DFT results

Compound & Symmetry & Functional & Remark & Result \\
\hline
Bi$_4$Ge$_3$O$_{12}$ (110) with a cubic CsPbBr$_3$ (110) overlayer & - & r²SCAN+rVV10 with HSE06 band edges & - & valence band offset ΔE$_v$ (positive if lower in Bi$_4$Ge$_3$O$_{12}$) 2.18 eV; conduction band offset ΔE$_c$ (positive if lower in Bi$_4$Ge$_3$O$_{12}$) -1.38 eV \\
TiTe$_2$–ML MoSSe (S side down) interface & - & r²SCAN+rVV10 with HSE06 band edges & this method failed a lab check: a barrier's change between two contacts, against spectra & n-type barrier height 0.631 eV; p-type barrier height 1.32 eV \\
Cs (110)/Ag (110) stack, lattice match 3 & - & r²SCAN+rVV10 & - & interface separation energy 0.829 J/m²; minimum interfacial distance 3.28 Å; ΔΦ (Cs relative to Ag) -2.09 eV \\
NiGe (001)/Ta (110) stack & - & r²SCAN+rVV10 & - & interface separation energy 3.70 J/m²; minimum interfacial distance 2.51 Å; ΔΦ (NiGe relative to Ta) -0.376 eV \\
ZrTe$_2$ (0001)/GaP (111)B stack & - & r²SCAN+rVV10 & - & minimum interfacial distance 2.64 Å; interfacial dipole energy 0.0670 eV \\
CoSi (100)/BaBr$_2$ (100) stack & - & r²SCAN+rVV10 & this method failed a lab check: work of separation & interface separation energy 0.602 J/m² \\
Hg0.6875Cd0.3125S/Hg0.0625Cd0.9375S on ZnSe0.5625Te0.4375(001) & - & HSE06 with spin–orbit coupling & - & conduction band offset ΔE$_c$ (positive if lower in Hg$_{0.6875}$Cd$_{0.3125}$S) 0.721 eV; valence band offset ΔE$_v$ (positive if lower in Hg$_{0.0625}$Cd$_{0.9375}$S) 0.444 eV; calculated band gap of Hg$_{0.6875}$Cd$_{0.3125}$S 0.802 eV; calculated band gap of Hg$_{0.0625}$Cd$_{0.9375}$S 1.97 eV \\
Ru (0001)/FePd (101) stack & - & r²SCAN+rVV10 & - & interface separation energy 4.74 J/m²; minimum interfacial distance 2.64 Å; ΔΦ (Ru relative to FePd) 0.453 eV \\
P63/mmc Er(0001) on I-42d CuInTe2(103) & - & r²SCAN+rVV10 & this method failed a lab check: work of separation & interface separation energy 2.29 J/m² \\
BaB$_2$S$_4$ & Cc & derived from HSE06 and from an estimate of the branch point (r²SCAN+rVV10) & - & E$_{BP}$ − E$_{CBM}$ (shifted) -1.817 eV \\
MoZr on amorphous HfO2 & - & DFT-r2SCAN & a learned potential made the glass; this method failed a lab check: effective work function on HfO₂ & effective workfunction Φ$_{eff}$ 3.56 eV \\
GaSe/Mo$_{0.75}$W$_{0.25}$Se$_2$ bilayer & - & r²SCAN+rVV10 with HSE06 band edges & this method failed a lab check: barrier for holes & valence band offset ΔE$_v$ (positive if lower in GaSe) 0.836 eV \\